Compound & Functional & Cell volume per atom [Å^3/atom] \\
\hline
defect chalcopyrite HgAl2Te4 & DFT (LDA) & 30.2 \\